Relaxed structures from a DFT study of an adlayer of PtCp on Pt(111)

They can include metastable forms and reference structures, such as a clean host or a free molecule. Learned potentials proposed many of the starting structures, and made any amorphous part.

A slab (C20H20Pt104), relaxed in rev-vdW-DF2 with the first 50 atoms held:
144
Lattice="13.9799 0 0 -6.99 12.107 0 0 0 27.5" pbc="T T F"
Pt 0 0 6
Pt 2.796 0 6
Pt 5.592 0 6
Pt 8.388 0 6
Pt 11.184 0 6
Pt -1.398 2.421 6
Pt 1.398 2.421 6
Pt 4.194 2.421 6
Pt 6.99 2.421 6
Pt 9.786 2.421 6
Pt -2.796 4.843 6
Pt 0 4.843 6
Pt 2.796 4.843 6
Pt 5.592 4.843 6
Pt 8.388 4.843 6
Pt -4.194 7.264 6
Pt -1.398 7.264 6
Pt 1.398 7.264 6
Pt 4.194 7.264 6
Pt 6.99 7.264 6
Pt -5.592 9.686 6
Pt -2.796 9.686 6
Pt 0 9.686 6
Pt 2.796 9.686 6
Pt 5.592 9.686 6
Pt 0 1.614 8.283
Pt 2.796 1.614 8.283
Pt 5.592 1.614 8.283
Pt 8.388 1.614 8.283
Pt 11.184 1.614 8.283
Pt -1.398 4.036 8.283
Pt 1.398 4.036 8.283
Pt 4.194 4.036 8.283
Pt 6.99 4.036 8.283
Pt 9.786 4.036 8.283
Pt -2.796 6.457 8.283
Pt 0 6.457 8.283
Pt 2.796 6.457 8.283
Pt 5.592 6.457 8.283
Pt 8.388 6.457 8.283
Pt -4.194 8.878 8.283
Pt -1.398 8.878 8.283
Pt 1.398 8.878 8.283
Pt 4.194 8.878 8.283
Pt 6.99 8.878 8.283
Pt -5.592 11.3 8.283
Pt -2.796 11.3 8.283
Pt 0 11.3 8.283
Pt 2.796 11.3 8.283
Pt 5.592 11.3 8.283
Pt 4.19 0.805 10.529
Pt 2.786 3.226 10.54
Pt 5.589 3.217 10.549
Pt 8.418 3.217 10.547
Pt 11.196 3.221 10.541
Pt -1.38 5.637 10.535
Pt 1.399 5.639 10.532
Pt 4.2 5.647 10.539
Pt 6.999 5.636 10.532
Pt 2.808 8.072 10.529
Pt 5.594 8.075 10.54
Pt 8.395 8.066 10.542
Pt 1.405 0.786 10.571
Pt 7.004 0.792 10.562
Pt 9.77 0.784 10.595
Pt 12.58 0.788 10.553
Pt 0.006 3.183 10.587
Pt 9.802 5.667 10.568
Pt -2.786 8.072 10.562
Pt 0.015 8.081 10.576
Pt -4.177 10.508 10.576
Pt -1.392 10.462 10.584
Pt 1.397 10.489 10.566
Pt 4.205 10.523 10.566
Pt 7.012 10.476 10.565
Pt 5.651 0.069 12.76
Pt 9.752 2.434 12.848
Pt 4.257 2.471 12.827
Pt 7.013 2.473 12.848
Pt -2.773 4.833 12.848
Pt 2.82 4.854 12.837
Pt -1.345 7.192 12.849
Pt 1.439 7.224 12.841
Pt 6.974 7.242 12.83
Pt 2.841 9.641 12.811
Pt 8.329 9.678 12.846
Pt -1.36 2.427 12.868
Pt 1.397 2.427 12.879
Pt 0.029 4.832 12.854
Pt 8.387 4.84 12.85
Pt 5.606 4.868 12.851
Pt 4.208 7.245 12.852
Pt 9.783 7.189 12.87
Pt -2.747 9.569 12.865
Pt 5.579 9.665 12.859
Pt -4.226 12.068 12.887
Pt 4.186 12.071 12.941
Pt 6.965 12.085 12.859
Pt 0.043 9.623 12.961
Pt 1.369 12.073 12.988
Pt 2.931 1.696 14.912
Pt 11.166 1.735 14.884
Pt -4.32 8.847 14.903
Pt -2.581 11.31 14.869
C 0.3 10.063 14.998
C 1.001 11.397 15.043
H 2.092 11.409 15.192
H 0.907 9.209 15.34
C 7.181 0.165 15.832
C -0.961 10.242 15.785
H 7.423 1.207 16.041
H 1.129 3.774 16.032
H 3.75 4.34 15.959
H 7.063 8.074 15.983
H 9.057 6.255 16.149
C 3.314 3.421 16.345
H 11.055 4.312 16.33
H -1.377 9.372 16.294
C -0.946 11.585 16.337
C 1.916 3.112 16.388
C 9.13 7.298 16.449
C 8.067 8.264 16.357
H -0.681 2.849 16.595
C 11.098 3.251 16.565
C 9.98 2.37 16.737
C 12.291 2.469 16.703
H 8.936 2.664 16.663
C 4.03 2.283 16.834
C -5.398 9.522 16.814
H -5.944 10.462 16.836
C 1.762 1.791 16.93
H 5.11 2.201 16.911
C 10.478 1.054 16.983
C 11.913 1.112 16.958
C -3.691 7.953 16.973
H 12.582 0.267 17.096
H 0.829 1.262 17.092
H 9.877 0.166 17.158
C 3.067 1.28 17.199
H -2.725 7.489 17.158
C -4.031 9.327 17.195
H -1.476 11.915 17.234
H 3.285 0.309 17.633
H -3.369 10.084 17.606

A slab (C20H20Pt104), relaxed in rev-vdW-DF2 with the first 50 atoms held:
144
Lattice="13.9799 0 0 -6.99 12.107 0 0 0 27.5" pbc="T T F"
Pt 0 0 6
Pt 2.796 0 6
Pt 5.592 0 6
Pt 8.388 0 6
Pt 11.184 0 6
Pt -1.398 2.421 6
Pt 1.398 2.421 6
Pt 4.194 2.421 6
Pt 6.99 2.421 6
Pt 9.786 2.421 6
Pt -2.796 4.843 6
Pt 0 4.843 6
Pt 2.796 4.843 6
Pt 5.592 4.843 6
Pt 8.388 4.843 6
Pt -4.194 7.264 6
Pt -1.398 7.264 6
Pt 1.398 7.264 6
Pt 4.194 7.264 6
Pt 6.99 7.264 6
Pt -5.592 9.686 6
Pt -2.796 9.686 6
Pt 0 9.686 6
Pt 2.796 9.686 6
Pt 5.592 9.686 6
Pt 0 1.614 8.283
Pt 2.796 1.614 8.283
Pt 5.592 1.614 8.283
Pt 8.388 1.614 8.283
Pt 11.184 1.614 8.283
Pt -1.398 4.036 8.283
Pt 1.398 4.036 8.283
Pt 4.194 4.036 8.283
Pt 6.99 4.036 8.283
Pt 9.786 4.036 8.283
Pt -2.796 6.457 8.283
Pt 0 6.457 8.283
Pt 2.796 6.457 8.283
Pt 5.592 6.457 8.283
Pt 8.388 6.457 8.283
Pt -4.194 8.878 8.283
Pt -1.398 8.878 8.283
Pt 1.398 8.878 8.283
Pt 4.194 8.878 8.283
Pt 6.99 8.878 8.283
Pt -5.592 11.3 8.283
Pt -2.796 11.3 8.283
Pt 0 11.3 8.283
Pt 2.796 11.3 8.283
Pt 5.592 11.3 8.283
Pt 4.193 0.793 10.549
Pt 6.995 0.802 10.547
Pt 9.798 0.804 10.535
Pt 0.008 3.227 10.546
Pt 2.818 3.207 10.524
Pt 5.598 3.229 10.549
Pt 11.189 3.221 10.538
Pt 9.786 5.649 10.542
Pt -1.402 5.653 10.539
Pt -2.783 8.07 10.543
Pt 8.385 8.073 10.528
Pt 1.404 10.488 10.534
Pt 4.209 10.486 10.524
Pt 1.389 0.779 10.566
Pt 12.608 0.793 10.576
Pt 8.376 3.212 10.562
Pt 6.989 5.649 10.572
Pt 1.399 5.657 10.555
Pt 4.21 5.665 10.564
Pt 0.03 8.06 10.579
Pt 2.804 8.057 10.579
Pt 5.578 8.052 10.596
Pt -4.193 10.483 10.575
Pt -1.386 10.506 10.565
Pt 7.007 10.496 10.601
Pt 2.705 4.866 12.743
Pt 4.231 2.4 12.791
Pt 1.304 2.456 12.784
Pt 8.443 4.822 12.848
Pt -4.142 7.237 12.838
Pt 2.808 9.711 12.816
Pt 5.574 9.7 12.838
Pt -4.186 12.014 12.835
Pt 1.429 12.091 12.838
Pt 4.19 12.099 12.834
Pt 7.08 2.43 12.865
Pt 9.823 2.406 12.859
Pt 12.555 2.422 12.865
Pt -2.79 4.831 12.856
Pt -0.062 4.859 12.854
Pt 5.664 4.87 12.863
Pt -1.379 7.256 12.86
Pt 6.991 7.264 12.862
Pt -2.742 9.645 12.854
Pt 0.034 9.666 12.861
Pt 8.395 9.665 12.904
Pt -1.362 12.04 12.877
Pt 13.977 0.001 13.037
Pt 1.411 7.26 12.998
Pt 4.199 7.265 13.017
Pt 2.717 1.677 14.844
Pt 4.025 4.098 14.841
Pt 5.672 1.607 14.928
Pt 8.438 7.967 14.887
C 2.117 7.216 15.065
C 3.629 7.213 15.056
C -0.022 0.182 15.153
H 12.163 1.571 15.344
H 1.602 8.166 15.275
H 4.097 8.143 15.416
H 6.472 11.332 15.389
C -0.761 1.402 15.567
C 1.329 0.335 15.794
H 8.09 0.275 15.848
C 1.696 6.044 15.778
C 4.033 5.99 15.824
H 0.654 5.779 15.961
H -5.076 11.556 16.048
C 7.22 0.764 16.283
C 0.041 2.213 16.322
C 2.816 5.336 16.279
H 7.878 2.907 16.444
H 4.96 6.012 16.403
C 1.337 1.573 16.529
H 7.697 5.598 16.479
H 10.305 6.324 16.462
H -1.245 11.184 16.496
C 5.979 0.129 16.642
C 7.107 2.16 16.614
C 8.081 6.602 16.646
C 9.461 6.987 16.638
H -0.238 3.187 16.726
C 7.294 7.79 16.847
C -4.448 8.407 16.835
H 6.21 7.845 16.888
H -3.539 9.002 16.857
C 8.189 8.897 16.964
H 2.738 4.62 17.102
H 7.895 9.932 17.116
C 5.113 1.123 17.186
C 5.81 2.382 17.168
H 1.938 1.771 17.421
H 5.425 3.33 17.535
H 4.11 0.954 17.568

A slab (C25H25Pt105), relaxed in rev-vdW-DF2 with the first 50 atoms held:
155
Lattice="13.9799 0 0 -6.99 12.107 0 0 0 27.5" pbc="T T F"
Pt 0 0 6
Pt 2.796 0 6
Pt 5.592 0 6
Pt 8.388 0 6
Pt 11.184 0 6
Pt -1.398 2.421 6
Pt 1.398 2.421 6
Pt 4.194 2.421 6
Pt 6.99 2.421 6
Pt 9.786 2.421 6
Pt -2.796 4.843 6
Pt 0 4.843 6
Pt 2.796 4.843 6
Pt 5.592 4.843 6
Pt 8.388 4.843 6
Pt -4.194 7.264 6
Pt -1.398 7.264 6
Pt 1.398 7.264 6
Pt 4.194 7.264 6
Pt 6.99 7.264 6
Pt -5.592 9.686 6
Pt -2.796 9.686 6
Pt 0 9.686 6
Pt 2.796 9.686 6
Pt 5.592 9.686 6
Pt 0 1.614 8.283
Pt 2.796 1.614 8.283
Pt 5.592 1.614 8.283
Pt 8.388 1.614 8.283
Pt 11.184 1.614 8.283
Pt -1.398 4.036 8.283
Pt 1.398 4.036 8.283
Pt 4.194 4.036 8.283
Pt 6.99 4.036 8.283
Pt 9.786 4.036 8.283
Pt -2.796 6.457 8.283
Pt 0 6.457 8.283
Pt 2.796 6.457 8.283
Pt 5.592 6.457 8.283
Pt 8.388 6.457 8.283
Pt -4.194 8.878 8.283
Pt -1.398 8.878 8.283
Pt 1.398 8.878 8.283
Pt 4.194 8.878 8.283
Pt 6.99 8.878 8.283
Pt -5.592 11.3 8.283
Pt -2.796 11.3 8.283
Pt 0 11.3 8.283
Pt 2.796 11.3 8.283
Pt 5.592 11.3 8.283
Pt 1.401 0.806 10.534
Pt 4.194 0.806 10.533
Pt 6.983 0.796 10.528
Pt 9.78 0.811 10.542
Pt 8.394 3.229 10.545
Pt 11.189 3.239 10.547
Pt 4.188 5.652 10.535
Pt 7.008 5.651 10.543
Pt 2.816 8.065 10.535
Pt 5.607 8.066 10.548
Pt -4.212 10.482 10.537
Pt -1.417 10.481 10.542
Pt 4.219 10.497 10.538
Pt 12.599 0.825 10.551
Pt -0.011 3.233 10.61
Pt 2.794 3.232 10.554
Pt 5.596 3.246 10.554
Pt -1.393 5.634 10.612
Pt 1.376 5.63 10.555
Pt 9.819 5.671 10.599
Pt 8.381 8.042 10.603
Pt -2.798 8.059 10.552
Pt 0.005 8.065 10.551
Pt 1.419 10.481 10.556
Pt 6.995 10.47 10.596
Pt 2.805 0.013 12.841
Pt 11.187 0.007 12.808
Pt 6.982 2.388 12.846
Pt 9.739 2.388 12.825
Pt 2.797 4.748 12.82
Pt 5.607 4.768 12.824
Pt 8.391 4.831 12.834
Pt 1.332 7.316 12.791
Pt 4.224 7.253 12.771
Pt -2.751 9.716 12.825
Pt 2.742 9.741 12.84
Pt 0.015 0.026 12.862
Pt 5.591 0.005 12.851
Pt 8.36 0.01 12.853
Pt -1.392 2.415 12.923
Pt 1.408 2.384 12.862
Pt 4.204 2.373 12.851
Pt 11.179 4.821 12.942
Pt -1.396 7.273 12.862
Pt 7.048 7.275 12.9
Pt -5.585 9.714 12.892
Pt -0.023 9.729 12.851
Pt 5.646 9.733 12.886
Pt 0.03 4.854 13.013
Pt -4.157 7.232 12.973
Pt 2.766 6.508 14.842
Pt 11.021 3.095 14.928
Pt 5.615 6.394 14.947
Pt 4.162 8.867 14.918
Pt -4.094 9.025 14.896
C 0.113 4.982 15.121
H -0.387 4.019 15.302
H 4.082 11.555 15.302
H -1.628 6.42 15.379
H 6.562 3.662 15.598
C -0.594 6.181 15.638
C 1.472 5.054 15.742
H 2.034 4.133 15.913
H 8.247 5.774 15.903
C 4.13 10.744 16.035
C 6.343 4.583 16.137
H 1.981 10.03 16.119
H -4.55 11.61 16.225
C 7.231 5.71 16.29
H -2.031 10.625 16.283
H 9.711 0.906 16.461
H 8.524 3.329 16.522
C 0.231 6.902 16.454
C 3.004 9.945 16.486
C -2.934 10.074 16.537
C -4.268 10.597 16.501
C 10.209 1.853 16.647
C 1.518 6.221 16.585
C 9.58 3.141 16.674
H 4.233 4.255 16.813
C 5.108 4.898 16.779
C -5.168 9.524 16.833
H 12.359 1.258 16.902
C 11.608 2.043 16.879
C 10.594 4.122 16.923
H 0.006 7.858 16.929
C -3.005 8.689 16.894
H 7.728 9.596 16.851
H 6.159 11.05 16.931
H 10.448 5.198 16.984
C 6.523 6.719 17.03
H -2.166 8.011 17.008
C 5.182 10.573 16.998
C 11.844 3.443 17.07
C -4.387 8.353 17.079
H -1.182 3.913 17.289
C 5.215 6.218 17.311
H 6.896 7.691 17.33
H 9.212 7.378 17.369
H 2.146 6.324 17.473
C 3.41 9.305 17.697
H 4.438 6.768 17.832
C 4.732 9.706 18.005
H 2.788 8.636 18.29
H 5.313 9.369 18.863

A slab (C25H25Pt105), relaxed in rev-vdW-DF2 with the first 50 atoms held:
155
Lattice="13.9799 0 0 -6.99 12.107 0 0 0 27.5" pbc="T T F"
Pt 0 0 6
Pt 2.796 0 6
Pt 5.592 0 6
Pt 8.388 0 6
Pt 11.184 0 6
Pt -1.398 2.421 6
Pt 1.398 2.421 6
Pt 4.194 2.421 6
Pt 6.99 2.421 6
Pt 9.786 2.421 6
Pt -2.796 4.843 6
Pt 0 4.843 6
Pt 2.796 4.843 6
Pt 5.592 4.843 6
Pt 8.388 4.843 6
Pt -4.194 7.264 6
Pt -1.398 7.264 6
Pt 1.398 7.264 6
Pt 4.194 7.264 6
Pt 6.99 7.264 6
Pt -5.592 9.686 6
Pt -2.796 9.686 6
Pt 0 9.686 6
Pt 2.796 9.686 6
Pt 5.592 9.686 6
Pt 0 1.614 8.283
Pt 2.796 1.614 8.283
Pt 5.592 1.614 8.283
Pt 8.388 1.614 8.283
Pt 11.184 1.614 8.283
Pt -1.398 4.036 8.283
Pt 1.398 4.036 8.283
Pt 4.194 4.036 8.283
Pt 6.99 4.036 8.283
Pt 9.786 4.036 8.283
Pt -2.796 6.457 8.283
Pt 0 6.457 8.283
Pt 2.796 6.457 8.283
Pt 5.592 6.457 8.283
Pt 8.388 6.457 8.283
Pt -4.194 8.878 8.283
Pt -1.398 8.878 8.283
Pt 1.398 8.878 8.283
Pt 4.194 8.878 8.283
Pt 6.99 8.878 8.283
Pt -5.592 11.3 8.283
Pt -2.796 11.3 8.283
Pt 0 11.3 8.283
Pt 2.796 11.3 8.283
Pt 5.592 11.3 8.283
Pt 4.181 0.807 10.521
Pt 2.783 3.235 10.533
Pt 5.585 3.213 10.55
Pt 8.416 3.214 10.544
Pt 11.197 3.223 10.538
Pt -1.38 5.643 10.536
Pt 4.209 5.649 10.542
Pt 7.005 5.632 10.532
Pt 2.806 8.076 10.535
Pt 5.597 8.072 10.543
Pt 8.399 8.067 10.538
Pt 1.392 0.787 10.558
Pt 7 0.788 10.558
Pt 9.767 0.782 10.597
Pt 12.57 0.786 10.555
Pt 0.001 3.193 10.584
Pt 1.399 5.662 10.558
Pt 9.803 5.667 10.565
Pt -2.776 8.07 10.56
Pt 0.032 8.073 10.612
Pt -4.18 10.505 10.564
Pt -1.389 10.457 10.567
Pt 1.407 10.484 10.591
Pt 4.188 10.522 10.592
Pt 7.006 10.473 10.562
Pt 5.623 0.067 12.75
Pt 9.75 2.438 12.83
Pt 4.251 2.464 12.833
Pt -2.771 4.834 12.849
Pt 2.818 4.833 12.829
Pt 4.259 7.211 12.818
Pt 7.006 7.236 12.831
Pt 8.332 9.68 12.847
Pt -4.26 12.072 12.848
Pt -1.37 2.431 12.877
Pt 1.38 2.435 12.853
Pt 7.006 2.469 12.851
Pt 0.021 4.841 12.858
Pt 5.628 4.843 12.858
Pt 8.397 4.835 12.856
Pt -1.355 7.197 12.867
Pt 1.43 7.235 12.947
Pt 9.792 7.188 12.865
Pt -2.757 9.578 12.854
Pt 2.832 9.655 12.87
Pt 5.597 9.682 12.86
Pt 6.948 12.094 12.86
Pt 0 9.66 12.96
Pt 1.347 12.102 12.987
Pt 4.177 12.087 12.973
Pt 2.891 1.657 14.898
Pt 11.132 1.793 14.9
Pt 3.024 8.006 14.91
Pt -4.31 8.85 14.906
Pt -2.673 11.339 14.852
C 0.192 10.16 14.991
C 0.881 11.496 15.042
H 1.974 11.524 15.185
H 0.808 9.309 15.306
C 7.053 0.252 15.838
H 0.999 3.727 15.837
C -1.058 10.31 15.788
H 7.138 7.859 15.891
H 3.635 4.28 15.958
H 7.279 1.297 16.05
H 11.059 4.461 16.148
H 9.24 6.193 16.132
C 1.758 3.08 16.275
C 3.158 3.382 16.343
C 8.104 8.124 16.314
H -1.456 9.431 16.299
C -1.062 11.652 16.346
H 8.823 2.949 16.362
C 9.229 7.236 16.441
H 5.275 9.217 16.391
C 11.015 3.422 16.468
H 5.053 6.504 16.468
C 9.835 2.615 16.581
C 4.375 8.648 16.61
C 4.254 7.218 16.656
C 1.56 1.761 16.813
C 12.139 2.596 16.793
H -0.809 2.924 16.793
C 8.508 9.415 16.795
H 7.896 10.313 16.806
H 0.619 1.223 16.868
C 3.827 2.251 16.908
C 2.887 6.897 16.93
C 3.076 9.203 16.865
H 2.832 10.261 16.881
C 10.23 1.3 16.976
H 2.466 5.902 17.025
C -3.663 7.968 17.005
C 11.661 1.285 17.102
H 4.896 2.173 17.082
C 2.161 8.127 17.064
H 9.557 0.468 17.161
C 2.835 1.253 17.198
H -2.674 7.573 17.219
C -4.107 9.315 17.217
H -1.6 11.97 17.242
H 1.099 8.217 17.279
H 12.264 0.429 17.393
H -3.512 10.116 17.647
H 3.017 0.282 17.65

A slab (C25H25Pt105), relaxed in rev-vdW-DF2 with the first 50 atoms held:
155
Lattice="13.9799 0 0 -6.99 12.107 0 0 0 27.5" pbc="T T F"
Pt 0 0 6
Pt 2.796 0 6
Pt 5.592 0 6
Pt 8.388 0 6
Pt 11.184 0 6
Pt -1.398 2.421 6
Pt 1.398 2.421 6
Pt 4.194 2.421 6
Pt 6.99 2.421 6
Pt 9.786 2.421 6
Pt -2.796 4.843 6
Pt 0 4.843 6
Pt 2.796 4.843 6
Pt 5.592 4.843 6
Pt 8.388 4.843 6
Pt -4.194 7.264 6
Pt -1.398 7.264 6
Pt 1.398 7.264 6
Pt 4.194 7.264 6
Pt 6.99 7.264 6
Pt -5.592 9.686 6
Pt -2.796 9.686 6
Pt 0 9.686 6
Pt 2.796 9.686 6
Pt 5.592 9.686 6
Pt 0 1.614 8.283
Pt 2.796 1.614 8.283
Pt 5.592 1.614 8.283
Pt 8.388 1.614 8.283
Pt 11.184 1.614 8.283
Pt -1.398 4.036 8.283
Pt 1.398 4.036 8.283
Pt 4.194 4.036 8.283
Pt 6.99 4.036 8.283
Pt 9.786 4.036 8.283
Pt -2.796 6.457 8.283
Pt 0 6.457 8.283
Pt 2.796 6.457 8.283
Pt 5.592 6.457 8.283
Pt 8.388 6.457 8.283
Pt -4.194 8.878 8.283
Pt -1.398 8.878 8.283
Pt 1.398 8.878 8.283
Pt 4.194 8.878 8.283
Pt 6.99 8.878 8.283
Pt -5.592 11.3 8.283
Pt -2.796 11.3 8.283
Pt 0 11.3 8.283
Pt 2.796 11.3 8.283
Pt 5.592 11.3 8.283
Pt 4.201 0.809 10.547
Pt 7.01 0.805 10.546
Pt 9.8 0.801 10.532
Pt 2.822 3.23 10.529
Pt 0.005 8.053 10.534
Pt 2.808 8.058 10.547
Pt 8.404 8.075 10.527
Pt 4.205 10.483 10.523
Pt 1.393 0.798 10.557
Pt 12.596 0.812 10.576
Pt -0.003 3.227 10.558
Pt 5.622 3.218 10.552
Pt 8.391 3.211 10.568
Pt 11.213 3.21 10.582
Pt -1.388 5.646 10.559
Pt 1.44 5.633 10.582
Pt 4.215 5.649 10.55
Pt 9.794 5.636 10.551
Pt 6.997 5.654 10.574
Pt -2.787 8.043 10.562
Pt 5.622 8.075 10.555
Pt -4.18 10.502 10.564
Pt -1.376 10.488 10.565
Pt 1.399 10.477 10.559
Pt 7.004 10.53 10.589
Pt 1.35 2.49 12.748
Pt 4.26 2.416 12.779
Pt 5.677 4.867 12.825
Pt 1.443 7.266 12.846
Pt 4.232 7.282 12.843
Pt -2.783 9.647 12.841
Pt -5.591 9.698 12.838
Pt 2.843 9.683 12.844
Pt 5.585 9.694 12.845
Pt -1.35 11.995 12.813
Pt 1.449 12.083 12.837
Pt 4.193 12.083 12.82
Pt 7.075 2.398 12.927
Pt 9.824 2.393 12.868
Pt -2.777 4.814 12.865
Pt 8.447 4.802 12.855
Pt -0.01 4.862 12.861
Pt 2.794 4.88 12.907
Pt -1.411 7.242 12.894
Pt 9.807 7.225 12.873
Pt 7.008 7.271 12.894
Pt 0.04 9.662 12.898
Pt -4.192 12.05 12.857
Pt -1.376 2.407 13.007
Pt -6.984 12.103 13.005
Pt 2.71 1.748 14.836
Pt 5.511 1.376 14.933
Pt 0.059 7.998 14.904
Pt 8.45 8.149 14.892
C -0.2 0.5 15.041
Pt 4.256 4.024 14.968
C -0.971 1.8 15.072
H 11.928 1.758 15.281
H 6.225 11.734 15.405
H 6.722 5.67 15.498
H 0.696 11.911 15.499
H -1.82 10.961 15.713
C 1.071 0.764 15.797
C -0.176 2.743 15.804
H 4.313 6.83 15.766
H -0.489 3.765 16.016
C 5.888 5.255 16.06
C 6.931 0.185 16.192
C 4.593 5.869 16.195
C 1.008 2.133 16.285
H 1.075 5.662 16.268
C -1.423 11.797 16.294
H -3.966 10.147 16.37
H -5.468 12.058 16.371
H -3.171 7.563 16.468
H 2.565 7.945 16.465
C 0.714 6.647 16.554
C 1.497 7.855 16.638
C -4.599 9.29 16.593
C -4.176 7.922 16.655
H 6.695 3.311 16.836
C 5.872 4.014 16.76
H -1.482 6.293 16.803
C -0.65 6.993 16.811
C 7.959 9.315 16.805
H 7.321 10.194 16.797
C 8.656 7.104 16.915
C 0.61 8.933 16.934
C 3.775 4.988 16.982
H 8.656 6.021 17.015
C 7.518 7.971 17.001
C -0.717 8.407 17.046
H 0.885 9.98 17.038
H 1.586 2.539 17.12
H 6.491 7.662 17.173
C 4.561 3.837 17.305
H 2.76 5.175 17.316
H -1.602 8.988 17.286
C 7.216 0.884 17.411
C 5.051 0.151 17.554
H 8.166 1.363 17.648
H 4.233 2.974 17.88
H -2.946 12.073 17.928
C 6.072 0.857 18.225
H 5.976 1.337 19.198

A slab (C25H25Pt105), relaxed in rev-vdW-DF2 with the first 50 atoms held:
155
Lattice="13.9799 0 0 -6.99 12.107 0 0 0 27.5" pbc="T T F"
Pt 0 0 6
Pt 2.796 0 6
Pt 5.592 0 6
Pt 8.388 0 6
Pt 11.184 0 6
Pt -1.398 2.421 6
Pt 1.398 2.421 6
Pt 4.194 2.421 6
Pt 6.99 2.421 6
Pt 9.786 2.421 6
Pt -2.796 4.843 6
Pt 0 4.843 6
Pt 2.796 4.843 6
Pt 5.592 4.843 6
Pt 8.388 4.843 6
Pt -4.194 7.264 6
Pt -1.398 7.264 6
Pt 1.398 7.264 6
Pt 4.194 7.264 6
Pt 6.99 7.264 6
Pt -5.592 9.686 6
Pt -2.796 9.686 6
Pt 0 9.686 6
Pt 2.796 9.686 6
Pt 5.592 9.686 6
Pt 0 1.614 8.283
Pt 2.796 1.614 8.283
Pt 5.592 1.614 8.283
Pt 8.388 1.614 8.283
Pt 11.184 1.614 8.283
Pt -1.398 4.036 8.283
Pt 1.398 4.036 8.283
Pt 4.194 4.036 8.283
Pt 6.99 4.036 8.283
Pt 9.786 4.036 8.283
Pt -2.796 6.457 8.283
Pt 0 6.457 8.283
Pt 2.796 6.457 8.283
Pt 5.592 6.457 8.283
Pt 8.388 6.457 8.283
Pt -4.194 8.878 8.283
Pt -1.398 8.878 8.283
Pt 1.398 8.878 8.283
Pt 4.194 8.878 8.283
Pt 6.99 8.878 8.283
Pt -5.592 11.3 8.283
Pt -2.796 11.3 8.283
Pt 0 11.3 8.283
Pt 2.796 11.3 8.283
Pt 5.592 11.3 8.283
Pt 4.182 0.806 10.522
Pt 2.784 3.234 10.533
Pt 5.586 3.212 10.55
Pt 8.418 3.213 10.545
Pt 11.198 3.221 10.539
Pt -1.378 5.642 10.536
Pt 4.211 5.646 10.541
Pt 7.007 5.631 10.532
Pt 2.807 8.074 10.534
Pt 5.6 8.072 10.542
Pt 8.401 8.068 10.538
Pt 1.394 0.787 10.558
Pt 7.001 0.787 10.558
Pt 9.769 0.781 10.597
Pt 12.573 0.785 10.556
Pt 0.002 3.192 10.585
Pt 1.401 5.662 10.559
Pt 9.804 5.665 10.564
Pt -2.772 8.069 10.558
Pt 0.035 8.072 10.613
Pt -4.178 10.504 10.565
Pt -1.386 10.457 10.566
Pt 1.409 10.484 10.59
Pt 4.191 10.521 10.59
Pt 7.01 10.473 10.565
Pt 5.625 0.064 12.752
Pt 9.753 2.437 12.833
Pt 4.253 2.462 12.835
Pt -2.767 4.832 12.849
Pt 2.821 4.832 12.83
Pt 4.264 7.208 12.81
Pt 7.011 7.234 12.83
Pt -2.75 9.576 12.848
Pt -4.255 12.069 12.848
Pt -1.367 2.429 12.88
Pt 1.383 2.433 12.854
Pt 7.008 2.466 12.852
Pt 0.025 4.839 12.86
Pt 5.632 4.84 12.857
Pt 8.4 4.832 12.856
Pt -1.349 7.194 12.867
Pt 9.796 7.187 12.858
Pt 2.834 9.656 12.865
Pt 5.601 9.68 12.859
Pt 8.338 9.678 12.857
Pt 6.953 12.092 12.861
Pt 1.437 7.234 12.955
Pt 0.006 9.657 12.961
Pt 1.349 12.101 12.985
Pt 4.182 12.085 12.97
Pt 2.891 1.653 14.897
Pt 11.136 1.783 14.902
Pt 3.049 8.016 14.906
Pt -4.286 8.844 14.91
Pt -2.671 11.329 14.854
C 0.2 10.157 14.992
C 0.885 11.495 15.038
H 1.978 11.524 15.185
H 0.818 9.309 15.309
C 7.055 0.253 15.83
C -1.05 10.309 15.791
H 0.964 3.68 15.853
H 7.202 7.749 15.898
H 7.278 1.3 16.037
H 3.586 4.286 15.973
H 9.349 6.135 16.055
H 11.118 4.439 16.18
C 1.735 3.045 16.287
C 8.168 8.028 16.314
H 5.378 9.156 16.307
H -1.442 9.431 16.307
C -1.056 11.653 16.343
H 8.845 2.975 16.361
C 3.129 3.375 16.353
H 5.055 6.456 16.436
C 9.317 7.166 16.4
C 11.047 3.399 16.487
C 9.848 2.618 16.584
C 4.288 7.203 16.633
C 4.464 8.627 16.561
C 1.565 1.719 16.816
C 12.149 2.543 16.812
H -0.792 2.848 16.827
C 3.195 9.236 16.839
C 8.546 9.314 16.829
H 2.995 10.304 16.843
H 0.635 1.162 16.87
C 3.823 2.254 16.907
C 2.917 6.941 16.945
H 7.91 10.194 16.884
C 10.211 1.29 16.969
C -3.587 7.908 16.969
H 9.518 0.472 17.142
C 11.64 1.242 17.104
H 4.894 2.194 17.077
H 2.46 5.963 17.065
C 2.243 8.2 17.079
C 2.852 1.234 17.194
H -2.584 7.532 17.154
C -4.06 9.237 17.227
H -1.594 11.972 17.239
H 1.193 8.336 17.322
H 12.223 0.369 17.389
H 3.054 0.263 17.637
H -3.481 10.04 17.674
